Computed values

PET-OMat-S (machine-learned potential) run on ZrVTe₈ (space group P422, no. 89), -0.5% [110] uniaxial strain finished: E_strained − E_unstrained = 0.129 meV/atom, uniaxial stress σ (positive in tension) = -0.279 GPa
DFT (LDA) run on wurtzite MgTe (space group P6₃mc, no. 186), -2.4% (0001) biaxial strain finished: E_strained − E_unstrained = 7.753 meV/atom, average in-plane normal stress (+ tensile, − compressive) = -1.600 GPa
DFT-PBEsol run on α-BiFeO₃, under biaxial strain of +3.6% in the (0001) plane, other dimensions fixed (remark: doubtful) finished: E_strained − E_unstrained = 30.50 meV/atom
optB88-vdW run on HfNI, sheet, -1% biaxial strain in its plane finished: E_strained − E_unstrained = 3.250 meV/atom, mean in-plane stress (σxx + σyy)/2 (negative in compression) = -2.568 N/m
MACE-MPA-0 (machine-learned potential) run on WSSe, 2D sheet, -1.5% in-plane biaxial strain finished: E_strained − E_unstrained = 6.220 meV/atom, mean in-plane stress (σxx + σyy)/2 (negative in compression) = -2.250 N/m
r2SCAN+D3(BJ) run on InGaAl₂N₄ (space group P4̄2m, no. 111), +0.5% (001) biaxial strain finished: E_strained − E_unstrained = 0.345 meV/atom, average in-plane normal stress (+ tensile, − compressive) = 1.181 GPa
PET-OMAD-S (machine-learned potential) run on W₂MoSi₆ (space group C222, no. 21), under uniaxial strain of +1.5% in the [100] direction, other dimensions fixed finished: E_strained − E_unstrained = 3.591 meV/atom, uniaxial stress σ (positive in tension) = 5.663 GPa
PET-OMat-S (machine-learned potential) run on PtSn4 (space group Ccce), +1.5% biaxial strain in the (001) plane finished: E_strained − E_unstrained = 2.973 meV/atom, average in-plane normal stress (+ tensile, − compressive) = 1.257 GPa
DFT-PBE run on zinc-blende ZnS (space group F4̄3m, no. 216), +2.25% [001]/[110] shear strain finished: E_strained − E_unstrained = 1.482 meV/atom, τ = 1.035 GPa
MACE-MPA-0 (machine-learned potential) run on Mg₂TiGeO₆ (space group R3, no. 146), -0.8% (101̄0) biaxial strain finished: E_strained − E_unstrained = 1.217 meV/atom, average in-plane normal stress (+ tensile, − compressive) = -2.366 GPa
SevenNet-l3i5 (machine-learned potential) run on Pd2Ni2GeSi3 (space group Pm), +2% biaxial strain in the (001) plane finished: E_strained − E_unstrained = 5.093 meV/atom, average in-plane normal stress (+ tensile, − compressive) = 2.890 GPa
PBE+U run on Ba₂ZrTiO₆ (space group P4/mmm, no. 123), +1% (100) biaxial strain finished: E_strained − E_unstrained = 2.775 meV/atom, average in-plane normal stress (+ tensile, − compressive) = 2.998 GPa
SevenNet-0 (machine-learned potential) run on Pt₃PdSi₄ (space group Pm, no. 6), under uniaxial strain of +2% in the [100] direction, other dimensions fixed finished: E_strained − E_unstrained = 3.571 meV/atom, uniaxial stress σ (positive in tension) = 3.611 GPa
WC run on WO₃ (space group Pm3̄m, no. 221), +1.6% (110) biaxial strain finished: E_strained − E_unstrained = 9.840 meV/atom, average in-plane normal stress (+ tensile, − compressive) = 6.928 GPa
PET-OMat-S (machine-learned potential) run on PtNi₃Cu₂Al₄ (space group P3m1, no. 156), +1% (101̄0) biaxial strain finished: E_strained − E_unstrained = 1.716 meV/atom, average in-plane normal stress (+ tensile, − compressive) = 1.962 GPa
rigid-ion Morse (force field) run on SrCaTi₂O₆ (space group I4̄2m, no. 121), -3.6% (001) biaxial strain finished: E_strained − E_unstrained = 26.40 meV/atom, average in-plane normal stress (+ tensile, − compressive) = -10.51 GPa
r2SCAN+D3(BJ) run on WMoS4 (space group P-6m2), +1.5% uniaxial strain along [0001], other dimensions held finished: E_strained − E_unstrained = 0.463 meV/atom, uniaxial stress σ (positive in tension) = 0.726 GPa
Stillinger-Weber (force field) run on Cd₈S₄Se₃Te (space group Pm, no. 6), -1% [001] uniaxial strain finished: E_strained − E_unstrained = 0.795 meV/atom, uniaxial stress σ (positive in tension) = -0.945 GPa
DFT-PBEsol run on NbAs (space group I4₁md, no. 109), +1.5% (100) biaxial strain finished: E_strained − E_unstrained = 5.767 meV/atom, average in-plane normal stress (+ tensile, − compressive) = 3.678 GPa
GFN1-xTB (tight binding) run on cubic InN, +1.5% [110] uniaxial strain finished: E_strained − E_unstrained = 1.041 meV/atom, uniaxial stress σ (positive in tension) = 1.289 GPa
GFN1-xTB (tight binding) run on W4SSe7 (space group Cm), +1.5% uniaxial strain along [100] finished: E_strained − E_unstrained = 0.817 meV/atom, uniaxial stress σ (positive in tension) = 0.884 GPa
MACE-MPA-0 (machine-learned potential) run on TiO2-II (space group Pbcn), +1% uniaxial strain along [001] finished: E_strained − E_unstrained = 0.807 meV/atom, uniaxial stress σ (positive in tension) = 2.435 GPa
non-SCC DFTB (tight binding) run on β-quartz SiO₂, -2% [112̄0] uniaxial strain finished: E_strained − E_unstrained = 1.987 meV/atom, uniaxial stress σ (positive in tension) = -2.410 GPa
DFT (r2SCAN) run on Li₂W₂O₇ (space group P1̄, no. 2), -1% (001) biaxial strain finished: E_strained − E_unstrained = 1.297 meV/atom, average in-plane normal stress (+ tensile, − compressive) = -1.259 GPa